EAM (force field) gives TaPt intermetallic in P4/nmm, No. 129 (remark: doubtful: it relaxed to a cell whose proportions differ from the given one's by over 8%) a V/N of 17.2 A^3/atom.
DFT-HSE06 predicts that TlBiTe2 in R3m has a density ρ of 7.708 g/cm3, a mean NN distance of 3.202 angstrom, a length of lattice vector a of 4.483 angstrom, a cell length c of 24.83 angstrom and an average distance from the Te site to its first coordination shell of 3.228 angstrom. In the lab, TlBiTe2 (rhombohedral, R-3m) shows a density of 8.06 g/cm³ (experimental density).